{"formula": "La3Co", "sg": "Pnma, orthorhombic", "xc": "DFT-r2SCAN", "volume [Å³/atom]": 29.9}